Simulation summary

The band of the antisymmetric Si-O stretch of O bonded to Mg and two Si (mixed with the bend of OH bonded to Si; 2 modes per cell) at the reacting site before the step Mg-O-H* + HfCl4 → Mg-O-HfCl3* + HCl (earlier: MgCp2 binds at O-H and loses Cp as CpH, then H2O replaces the grafted group's Cp with OH, releasing CpH) on α-cristobalite SiO2(101) with 4.9 single silanols per nm² (1.6 nm² cell) was studied in r2SCAN+rVV10 (remark: not checked against measurements; other bonds also changed, which the equation doesn't show), where its absolute IR intensity A per cell (E-field perpendicular to the surface) equals 39 km/mol.